First-principles data

KCuHfS3 (space group Cmcm) / HSE06 + spin-orbit coupling / intrinsic carrier concentration at 900 K: 5.8e+15 per cm³
Ba2YGaTe5 (space group Cmc21) / r2SCAN + spin-orbit coupling (remark: The undoped crystal's own electrons and holes change the coefficient by 10 μV/K or more up to 10¹⁸ per cm³ at 600 K and up to 10¹⁹ at 900 K, and the second set's often at heavier doping and lower temperature too. Those values, of which some even have their sign reversed, hang on the gap, and on giving electrons and holes the same relaxation time. r2SCAN usually makes a gap too narrow. HSE06 gives these bands a gap of 0.82 eV) / intrinsic carrier concentration at room temperature: 4.8e+14 per cm³ / intrinsic carrier concentration at 600 K: 2.1e+17 per cm³ / intrinsic carrier concentration at 900 K: 2.3e+18 per cm³
HgZn3S4 (space group P-43m) / r2SCAN + spin-orbit coupling / intrinsic carrier concentration at 900 K: 1e+15 per cm³
ZrGeTe3Se (space group Cmc21) / HSE06 + spin-orbit coupling / intrinsic carrier concentration at 600 K: 1.6e+16 per cm³ / intrinsic carrier concentration at 900 K: 5.3e+17 per cm³
Ag2HgGeSe3S (space group #8) / r2SCAN + spin-orbit coupling (remark: The undoped crystal's own electrons and holes change the coefficient by 10 μV/K or more up to 10¹⁹ per cm³ at 600 K and up to 10²⁰ at 900 K, and the second set's often at heavier doping and lower temperature too. Those values, of which some even have their sign reversed, hang on the gap, and on giving electrons and holes the same relaxation time. r2SCAN usually makes a gap too narrow. HSE06 gives these bands a gap of 0.82 eV) / intrinsic carrier concentration at room temperature: 9.9e+15 per cm³ / intrinsic carrier concentration at 600 K: 8.1e+17 per cm³ / intrinsic carrier concentration at 900 K: 5e+18 per cm³
La2Ag2O2TeSe (space group P4mm) / HSE06 + spin-orbit coupling / intrinsic carrier concentration at 900 K: 3.6e+14 per cm³
B20 rhodium silicide / r2SCAN + spin-orbit coupling (remark: The undoped crystal's own electrons and holes change the coefficient by 10 μV/K or more up to 10²¹ per cm³ at 300 K, up to 10²¹ at 600 K and up to 10²¹ at 900 K, and the second set's often at heavier doping and lower temperature too. Those values hang on the overlap, and on giving electrons and holes the same relaxation time. HSE06 gives these bands no gap) / intrinsic carrier concentration at room temperature: 4.8e+20 per cm³ / intrinsic carrier concentration at 600 K: 5.5e+20 per cm³ / intrinsic carrier concentration at 900 K: 6.7e+20 per cm³
InGaAlSb3 (space group #44) / r2SCAN + spin-orbit coupling (remark: The undoped crystal's own electrons and holes change the coefficient by 10 μV/K or more up to 10¹⁸ per cm³ at 600 K and up to 10¹⁹ at 900 K, and the second set's often at heavier doping and lower temperature too. Those values, of which some even have their sign reversed, hang on the gap, and on giving electrons and holes the same relaxation time. r2SCAN usually makes a gap too narrow. HSE06 gives these bands a gap of 0.72 eV) / intrinsic carrier concentration at room temperature: 2e+14 per cm³ / intrinsic carrier concentration at 600 K: 7.5e+16 per cm³ / intrinsic carrier concentration at 900 K: 1e+18 per cm³
silver bismuth telluride (space group #166) / HSE06 + spin-orbit coupling / intrinsic carrier concentration at room temperature: 9.1e+17 per cm³ / intrinsic carrier concentration at 600 K: 1.6e+19 per cm³ / intrinsic carrier concentration at 900 K: 5.8e+19 per cm³
keutschite (AgCu2AsS4) / r2SCAN + spin-orbit coupling (remark: The undoped crystal's own electrons and holes change the coefficient by 10 μV/K or more up to 10¹⁹ per cm³ at 600 K and up to 10²⁰ at 900 K, and the second set's often at heavier doping and lower temperature too. Those values hang on the gap, and on giving electrons and holes the same relaxation time. r2SCAN usually makes a gap too narrow. HSE06 gives these bands a gap of 1.21 eV) / intrinsic carrier concentration at room temperature: 2.2e+15 per cm³ / intrinsic carrier concentration at 600 K: 7.9e+17 per cm³ / intrinsic carrier concentration at 900 K: 1e+19 per cm³
Ag3NbS4 (space group P-43m) / r2SCAN + spin-orbit coupling / intrinsic carrier concentration at 900 K: 4.6e+15 per cm³
defect chalcopyrite HgAl2Te4 / HSE06 + spin-orbit coupling / intrinsic carrier concentration at 900 K: 1.5e+15 per cm³
SnGe2Si (space group I-42d) / HSE06 + spin-orbit coupling / intrinsic carrier concentration at 600 K: 5e+15 per cm³ / intrinsic carrier concentration at 900 K: 2.2e+17 per cm³
silver thioarsenate (space group #31) / r2SCAN + spin-orbit coupling (remark: The undoped crystal's own electrons and holes change the coefficient by 10 μV/K or more up to 10¹⁹ per cm³ at 900 K, and the second set's often at heavier doping and lower temperature too. Those values hang on the gap, and on giving electrons and holes the same relaxation time. r2SCAN usually makes a gap too narrow. HSE06 gives these bands a gap of 1.56 eV) / intrinsic carrier concentration at 600 K: 1.3e+16 per cm³ / intrinsic carrier concentration at 900 K: 4.1e+17 per cm³
PbSb2Te4 (space group R-3m) / r2SCAN + spin-orbit coupling (remark: The undoped crystal's own electrons and holes change the coefficient by 10 μV/K or more up to 10¹⁸ per cm³ at 300 K, up to 10¹⁹ at 600 K and up to 10²⁰ at 900 K, and the second set's often at heavier doping and lower temperature too. Those values hang on the gap, and on giving electrons and holes the same relaxation time. r2SCAN usually makes a gap too narrow. HSE06 gives these bands a gap of 0.12 eV) / intrinsic carrier concentration at room temperature: 3.6e+17 per cm³ / intrinsic carrier concentration at 600 K: 4e+18 per cm³ / intrinsic carrier concentration at 900 K: 1.6e+19 per cm³
PtIn6Ga2O8 (space group #225) / r2SCAN + spin-orbit coupling (remark: The undoped crystal's own electrons and holes change the coefficient by 10 μV/K or more up to 10¹⁸ per cm³ at 600 K and up to 10¹⁹ at 900 K, and the second set's often at heavier doping and lower temperature too. Those values, of which some even have their sign reversed, hang on the gap, and on giving electrons and holes the same relaxation time. r2SCAN usually makes a gap too narrow. HSE06 gives these bands a gap of 1.47 eV; The holes are so heavy that they may hop rather than move in bands, which the calculation assumes) / intrinsic carrier concentration at 600 K: 2.1e+16 per cm³ / intrinsic carrier concentration at 900 K: 5.8e+17 per cm³